Calculated properties

With DFT-r2SCAN, we obtain for an O atom (bonded to 4 Zn; 3.54 Å from the defect) at an O vacancy holding one H (charge -1; as H on metal; the missing O was bonded to 4 Zn; nearest metals Zn at 1.6 Å, Zn at 1.7 Å, Zn at 1.7 Å, Zn at 2.2 Å and Zn at 3.5 Å) in a-Ga-Zn-O (cation ratio Ga:Zn = 1:5) (remark: not checked against measurements; a learned potential made the glass; metals trap two of the electrons, and in HSE06 such forms are almost never as stable as charge +1; without the cell's charged background, about 0.2 eV higher per unit of positive charge; with the core hole its sign may differ) an O 1s XPS binding energy shift (initial-state approximation) referenced to the mean of all O sites in the defect-free film of 0.01 eV and a defect-induced initial-state shift in the O 1s binding energy of the same atom of -0.15 eV.

With harmonic transition-state theory on rev-vdW-DF2, we obtain for the reaction H2O* → OH* + H* on Mo(321) precovered with 1.2 C6H6 per nm² (1.67 nm² cell) (remark: this method missed its lab check on clean surfaces' barriers; any barrier to entering the layer is left out) a log10 of the unblocked reaction probability per gas-surface encounter at 300 °C (no blocking by the layer) of 0.0.

With PBE0-D3(BJ) on r2SCAN+rVV10 geometries, we obtain for the reaction Si-Si + HCl → Si-Cl + H-Si of one molecule with one Si-Si bond in amorphous SiOₓ with x = 1.75 (modelled as Si40O70) (at one 2.35 Å bond picked for a low transition state, with the attacked Si bonded to 3 O and 1 Si, and the leaving Si to 3 O and 1 Si at angles of 105°, 112° and 116° to the bond) (remark: not checked against measurements; the glass is a bond-switching model) a reactant complex energy with respect to the isolated molecule and the empty glass of -0.45 eV.

With BEEF-vdW on rev-vdW-DF2 geometries, we obtain for an ordered monolayer of the phosphonic acid C8H19O3P (R-PO(OH)2 → RPO3H* + ½ H2, R = octyl) on bare Ni(111) (4.81 molecules per nm², 1 per cell) (remark: this kind of calculation missed its lab check; such changes were mostly too negative) a coating-induced work function change of -1.07 eV.

With optB88-vdW//rev-vdW-DF2, we obtain for the reaction Al(CH3)Cl* → AlCl* + CH3* on Al/Cu-terminated θ-CuAl2(101) (remark: this method puts whole depositions too far uphill) a reaction energy with each species adsorbed separately of 0.16 eV.

With HSE06 ΔSCF on r2SCAN+rVV10 geometries, we obtain for a Ga atom (in C4H12GaN2; bonded to 2 N, and to 2 O of the surface) of the adsorbed product of the step O-H* + Ga(NMe2)3 → O-Ga(NMe2)2* + HNMe2 on hydroxylated monoclinic HfO2(-111), with 2.3 terminal OH and 2.3 bridging OH per nm² (coverage 0.76 per nm²) (remark: its lab check passed, but had no case like this; its calibration, in a metal, may not carry over; the product may have lower forms) a Ga 2p3/2 binding energy (referenced to the vacuum level of the adsorbate-free surface, calibrated to one measured line) of 1122.35 eV.

With RPBE//rev-vdW-DF2, we obtain for the reaction HCl* → Cl* + H* on Si-terminated IrSi(011) (axes b < a < c) precovered with 5.1 OH per nm² (1.57 nm² cell) (remark: any barrier to entering the layer is left out) an ETS − E(gas-phase reactant) of 0.31 eV.

With r2SCAN ΔSCF on HSE06 geometries, we obtain for a Ga atom (bonded to 2 O at 1.85 to 1.88 Å and 2 As at 2.43 to 2.44 Å; 1.9 Å from the defect's centre; 1.0 Å into the In0.5Ga0.5As from the interface) at an O vacancy (charge 0; at the interface) in a stack of Al₂O₃/cation-terminated In₀.₅Ga₀.₅As(001) (remark: atoms' shifts narrowly missed their lab check; one small model of the interface; the alloy is an ordered stand-in; includes a wider rearrangement of the stack; its carriers may lie in a trap of the stack's own; atoms move off their sites) a Ga 2p core-level shift (CLS) from the mean binding energy inside the In₀.₅Ga₀.₅As in the absence of the defect of -0.60 eV.

Calculations on Ru(acac)2(CO)2 adsorbed on Ru(10-15) precovered with 1.2 acac per nm² (1.69 nm² cell, acac: acetylacetonate) with optB88-vdW//rev-vdW-DF2 (remark: the same calculation in rev-vdW-DF2 missed its lab check on clean surfaces) yield an adsorption energy (negative values indicate binding) of -3.00 eV.

Calculations on an In atom (bonded to 4 O at 2.02 to 2.19 Å and 1 N at 2.28 Å; bonded to the added N; 0.1 Å into the amorphous InGaZnO4 from the interface) at an O vacancy with added N (charge +1; 0.3 Å into the amorphous InGaZnO4 from the interface) in a stack of amorphous InGaZnO₄ with an amorphous SiO₂ overlayer with PBEsol ΔSCF on HSE06 geometries (remark: atoms' shifts narrowly missed their lab check; one small model of the interface; includes a wider rearrangement of the stack) yield an In 3d core-level shift relative to the same atom in the defect-free structure of 0.10 eV, an In 3d binding-energy shift excluding final-state screening, vs. the same atom with no defect of 0.28 eV and a screening part of the defect-induced In 3d core-level shift (same atom, with vs. without the defect) of -0.18 eV.

Calculations on the band of the Si-O stretch of O bonded to Mg and Si (one mode per cell) at the reacting site after the step Mg-O-H* + HfCl4 → Mg-O-HfCl3* + HCl (earlier: MgCp2 binds at O-H and loses Cp as CpH, then H2O replaces the grafted group's Cp with OH, releasing CpH) on (101) surface of α-cristobalite SiO₂ with 4.9 Q³ silanols/nm² (1.6 nm² cell) with DFT-PBEsol (remark: such values missed their lab check in r2SCAN+rVV10; the product may have lower forms) yield a harmonic frequency of 1088 cm-1.

With HSE06 on r2SCAN geometries, we obtain for an O atom (bonded to 1 In and 2 Ga; 2.99 Å from the defect) at interstitial H (charge -1; as H on metal; nearest metals Ga at 1.7 Å, Zn at 1.7 Å, Ga at 2.5 Å, In at 3.5 Å and In at 3.6 Å) in In-Ga-Zn oxide (amorphous, 2:3:1 metal atomic ratio) (remark: such values missed their lab check; a learned potential made the glass; usually not the lowest form at this charge; includes a lasting rearrangement of the glass; the sign means little, as η is near 1) a ¹⁷O quadrupolar coupling constant C_Q of 4.47 MHz.

Calculations on CH₃C(C)NH₂ on Co/Si-terminated CoSi₂(110) with rev-vdW-DF2 yield a shortest C–Si bond length between adsorbate and surface of 1.85 angstrom, a longest C-C bond length in the adsorbate of 1.50 angstrom, a C–H bond distance in the adsorbate of 1.10 angstrom, a C–N bond distance in the adsorbate of 1.36 angstrom and a maximum N-H bond length within the adsorbate of 1.02 angstrom.

With DFT-r2SCAN, we obtain for an O atom (bonded to 3 In; to 4 In without the defect; 3.12 Å from the defect) at an O vacancy with one H 3.2 Å away (charge -1; as H on metal; the missing O was bonded to 4 In; the metals nearest to the vacant site are In at 1.8 Å, In at 1.8 Å, In at 2.4 Å, In at 3.8 Å and In at 3.8 Å) in a-In-Ga-O (cation ratio In:Ga = 3:1) (remark: not checked against measurements; a learned potential made the glass; metals trap two of the electrons, and in HSE06 such forms are almost never as stable as charge +1; without the cell's charged background, about 0.2 eV higher per unit of positive charge; with the core hole its sign may differ) an O 1s XPS binding energy shift (initial-state approximation) referenced to the mean of all O sites in the defect-free film of -0.69 eV and a defect-induced initial-state shift in the O 1s binding energy of the same atom of -0.69 eV.

With DD-PBE0 on HSE06 geometries, we obtain for a Cu–Si defect pair (CuZn–SiZn) in ZnO (charge +2, spin 1/2, about C1 symmetry, nucleus: O with 1 Cu at 1.88 Å and 3 Zn at 1.98 to 2.00 Å, 1.88 Å from the atom with the most spin) a ¹⁷O hyperfine coupling (Axx + Ayy + Azz)/3 of -12.5 MHz, an axial component of the ¹⁷O hyperfine tensor, (A∥ − A_iso)/2 of -11.5 MHz, a CQ(¹⁷O) of -1.10 MHz and an atomic spin population (Voronoi partitioning) of 0.062 electrons.

Calculations on heavily doped Si (Fd-3m) with O substituting for 0.781% of the host atoms (3.9×10²⁰ cm⁻³) (periodic array of neutral dopants, at the undoped r2SCAN lattice, site symmetry mm2, no spin-orbit coupling) with TASK on r2SCAN geometries (remark: not checked against measurements; one dopant per cell can't show mixed charge states) yield a ratio of free-carrier concentration in the host bands to dopant concentration of 0.00.